4H-SiC, C–P complex (C$_{\mathrm{Si}}$–P$_{\mathrm{Si}}$), both on k sites of Si, spin moment 1 μB in charge state 0 and 0 μB in charge state -1; DFT-HSE06 (remark: one charge is never the lowest (negative U)); ΔQ (0/-1) 1.21 amu^½ Å; maximum atomic displacement between charge states 0 and -1 0.29 angstrom
monoclinic Ga$_{2}$O$_{3}$, Ca–vacancy complex (Ca$_{\mathrm{Ga}}$–v$_{\mathrm{Ga}}$), 4-fold O-coordinated Ga site (mean distance 1.84 Å) and 6-fold O-coordinated Ga site (mean distance 2.00 Å), total magnetic moment 1 μB for q = -1 and 0 μB for q = -2; DFT-HSE06 (remark: one charge is never the lowest (negative U)); ΔQ (-1/-2) 3.85 amu^½ Å; maximum atomic displacement between charge states -1 and -2 0.43 angstrom